We ran r²SCAN+rVV10 with HSE06 band edges on a P$\bar{3}$m1 La$_{2}$O$_{3}$(0001)/Pmn2$_{1}$ AgCu$_{2}$PS$_{4}$(110) stack and found that its valence offset (film less substrate) is -1.24 eV and its conduction offset (film less substrate) is 1.54 eV.

We ran r²SCAN+rVV10 with HSE06 band edges on a R$\bar{3}$ TiNb$_{3}$O$_{6}$(10$\bar{1}$1)/I$\bar{4}$2d CuAlSe$_{2}$(110) stack and found that its valence offset (film less substrate) is -0.194 eV and its conduction offset (film less substrate) is -1.16 eV.

We ran r²SCAN+rVV10 with HSE06 band edges on an I$\bar{4}$2m Cu$_{2}$ZnSiTe$_{4}$(110)/Pn$\bar{3}$m Cu$_{2}$O(110) stack and found that its valence offset (film less substrate) is 0.0630 eV and its conduction offset (film less substrate) is -1.01 eV.

When a R$\bar{3}$m KLuS$_{2}$(10$\bar{1}$4)/P4mm BaTiO$_{3}$(210) stack is calculated with r²SCAN+rVV10 with HSE06 band edges, the valence offset (film less substrate) is 1.26 eV and the conduction offset (film less substrate) is 1.26 eV.

We ran r²SCAN+rVV10 with HSE06 band edges on a P6$_{3}$/mmc Sc$_{2}$O$_{2}$S(0001)/Fd$\bar{3}$m Si(111) stack and found that its valence offset (film less substrate) is -1.97 eV and its conduction offset (film less substrate) is 0.156 eV.

When a P$\bar{6}$2m CaP(10$\bar{1}$0)/Pn$\bar{3}$m SiC$_{2}$N$_{4}$(110) stack is calculated with r²SCAN+rVV10 with HSE06 band edges, the valence offset (film less substrate) is 2.23 eV and the conduction offset (film less substrate) is -2.31 eV.

When a R$\bar{3}$m NaErS$_{2}$(10$\bar{1}$4)/P$\bar{4}$m2 Ga$_{2}$AsP(100) [zincblende (110)] stack, fit 2 is calculated with r²SCAN+rVV10 with HSE06 band edges (remark: 4f levels left out), the valence offset (film less substrate) is -1.97 eV and the conduction offset (film less substrate) is -0.588 eV.

We ran r²SCAN+rVV10 with HSE06 band edges on C2/c ZnSiO3(110) on I-42d CuGaSe2(101) and found that its valence offset (film less substrate) is -3.14 eV and its conduction offset (film less substrate) is 1.05 eV.

We ran r²SCAN+rVV10 with HSE06 band edges on a Fm$\bar{3}$m YN(100)/Fm$\bar{3}$m MgO(100) stack and found that its valence offset (film less substrate) is 3.17 eV and its conduction offset (film less substrate) is -2.46 eV.

When a Fm$\bar{3}$m KBr(100)/P4$_{2}$/mnm SnO$_{2}$(100) stack, fit 3 is calculated with r²SCAN+rVV10 with HSE06 band edges, the valence offset (film less substrate) is 1.14 eV and the conduction offset (film less substrate) is 3.80 eV.

When Pmc21 ScAlN2(100) [wurtzite (11-20)] on Cmcm Ta3N5(001) is calculated with r²SCAN+rVV10 with HSE06 band edges, the valence offset (film less substrate) is 0.517 eV and the conduction offset (film less substrate) is 2.49 eV.

When an I$\bar{4}$2d ZnSnP$_{2}$(100)/Fm$\bar{3}$m NaCl(100) stack is calculated with r²SCAN+rVV10 with HSE06 band edges, the valence offset (film less substrate) is 2.09 eV and the conduction offset (film less substrate) is -2.88 eV.